(10-10)-oriented CdS surface (P6<sub>3</sub>mc), terminated by a half-occupied layer of Cd<sub>2</sub>S<sub>2</sub> over CdS, from the bulk band edges | hybrid DFT (HSE06) | conduction band minimum below the vacuum level 4.65 eV; vs measured: CdS (wurtzite, P63mc): electron affinity 4.73 eV